Calculated properties

r²SCAN+rVV10 gives La6Sb3P2Se (C2/m) a perceptual lightness L* of 63, a CIELAB a* (+ red, − green) of 0.00, a colour coordinate b* of -5 and a chroma (C*ab) of 5. r2SCAN meta-GGA predicts that the Ru-Rh-Al compound Ru3RhAl4 (P4/mmm, No. 123) has a perceptual lightness L* of 66, a CIELAB a* (+ red, − green) of 8, a colour coordinate b* of -3 and a chroma (C*ab) of 8. r2SCAN meta-GGA predicts that the Mn-Ga-Al compound Mn2GaAl (P4/mmm, No. 123) has a perceptual lightness L* of 74, a CIELAB a* (+ red, − green) of 2, a colour coordinate b* of 1 and a chroma (C*ab) of 2. r2SCAN meta-GGA predicts that YCr2Si2C (P4/mmm, No. 123) has a perceptual lightness L* of 74, a CIELAB a* (+ red, − green) of -3, a colour coordinate b* of 0.00 and a chroma (C*ab) of 3. r²SCAN+rVV10 predicts that BiTi2Se6 (C2/m) has a perceptual lightness L* of 67, a CIELAB a* (+ red, − green) of 0.00, a colour coordinate b* of 6 and a chroma (C*ab) of 6. r2SCAN meta-GGA gives the Sc-Zr-Cu-Al compound Sc2ZrCu3Al3 (Amm2, No. 38) a perceptual lightness L* of 79, a CIELAB a* (+ red, − green) of 1, a colour coordinate b* of -2 and a chroma (C*ab) of 2. r2SCAN meta-GGA gives the Ca-Pt-In compound CaPt2In2 (P21/m, No. 11) a perceptual lightness L* of 82, a CIELAB a* (+ red, − green) of 1, a colour coordinate b* of 5 and a chroma (C*ab) of 5. r2SCAN meta-GGA predicts that Na2MgIrO4 (sodium magnesium iridium oxide) (P2/m, No. 10) has a perceptual lightness L* of 47, a CIELAB a* (+ red, − green) of -7, a colour coordinate b* of 5 and a chroma (C*ab) of 8. r2SCAN meta-GGA gives MgZnGe (magnesium zinc germanide) (P4/nmm, No. 129) a perceptual lightness L* of 79, a CIELAB a* (+ red, − green) of -1, a colour coordinate b* of -11 and a chroma (C*ab) of 11. r2SCAN meta-GGA predicts that CaAsP2 (P-1, No. 2) has a perceptual lightness L* of 67, a CIELAB a* (+ red, − green) of 0.00, a colour coordinate b* of -2 and a chroma (C*ab) of 2. r²SCAN+rVV10 predicts that BaSrSb (F-43m) has a perceptual lightness L* of 56, a CIELAB a* (+ red, − green) of 2, a colour coordinate b* of -12 and a chroma (C*ab) of 12. r2SCAN meta-GGA gives Sc5ON4 (Immm, No. 71) a perceptual lightness L* of 38, a CIELAB a* (+ red, − green) of -5, a colour coordinate b* of -23 and a chroma (C*ab) of 24. r2SCAN meta-GGA gives the Ca-Hf-Ti-Ir compound CaHfTiIr2 (I-4m2, No. 119) a perceptual lightness L* of 72, a CIELAB a* (+ red, − green) of 2, a colour coordinate b* of 1 and a chroma (C*ab) of 2. r2SCAN meta-GGA gives Ti5NbZn2 (I4/mmm) a perceptual lightness L* of 79, a CIELAB a* (+ red, − green) of -1, a colour coordinate b* of 2 and a chroma (C*ab) of 3. r2SCAN meta-GGA predicts that the Na-Tl compound Na3Tl5 (I4/mmm, No. 139) has a perceptual lightness L* of 95, a CIELAB a* (+ red, − green) of -2, a colour coordinate b* of 6 and a chroma (C*ab) of 7. r2SCAN meta-GGA gives the Pd-Ag-Bi compound Pd5Ag2Bi2 (C2/m, No. 12) a perceptual lightness L* of 81, a CIELAB a* (+ red, − green) of 0.00, a colour coordinate b* of 3 and a chroma (C*ab) of 3.